DFT results

[RPBE on rescaled rev-vdW-DF2 geometries] B out-diffusion at the (111) face of ferromagnetic nickel, 2.1 B atoms/nm², from its most stable site 2.15 to 4.3 Å deep to that up to 2.15 Å deep (remark: not checked against measurements): overall electronic energy barrier (w/o ZPVE) = 1.42 eV
[r2SCAN] a Ga vacancy near the interface of pseudomorphic Al0.25Ga0.75N on GaN(0001), 4.2 Å into the Al0.25Ga0.75N from interface 1, the Ga face, (0001), of GaN against Al0.25Ga0.75N, at a site bonded to 4 N, Fermi level at the VBM of GaN, against α-Ga (remark: one site in one model; the defect moves or rebonds away from this site; not converged with the cell's size; not checked against measurements): formation energy, charge state +4 = 7.71 eV, formation energy, charge state +3 = 7.28 eV